Compound & Symmetry & System & Functional & Remark & Result \\
\hline
Sr$_{2}$NbO$_{4}$ & I4/mmm & pressure: 20 GPa & r2SCAN & - & lowest optical phonon frequency at Γ (imaginary shown as negative) 129.4 cm⁻¹ \\
Co3CuAl2 & P4mm & +3% biaxial strain in the (001) plane & r2SCAN & without LO-TO splitting & highest-frequency Γ mode without LO–TO splitting 331 cm⁻¹ \\
Hf$_{2}$Ni$_{2}$GaSb & I$\bar{4}$2d & - & SevenNet-l3i5 (machine-learned potential) & - & incompressibility 137 GPa \\
FeCo3Al2 & P4/mmm & - & PBEsol+SOC & - & total magnetic moment per atom 0.85 μB per atom \\